Computed values

A slab cut parallel to the (11$\bar{2}$0) plane of ordered Cd$_{0.5}$Zn$_{0.5}$Te (film thickness ~9 Å, {110}-oriented with respect to the parent cubic axes) was studied in HSE06@PBE, where its conduction band minimum below the vacuum level equals 3.3 eV.
Within PBE, orthorhombic ordered In$_{0.25}$Al$_{0.25}$Ga$_{0.5}$ in Pmmm, #47 is found to have a volume of 20 Å^3/atom.
Bi5Si3 in Pm-3m was studied in RPBE (remark: doubtful), where its density of states N(E) averaged over approximately E$_{F}$ ± 0.4 eV equals 0.506 states/eV per atom.
A freestanding sheet of monoclinic ordered SnS$_{1.5}$Se$_{0.5}$ in Cm, #8 (2 layers thick) was studied in LDA (remark: doubtful), where its ionization potential (IP) equals 6.3 eV.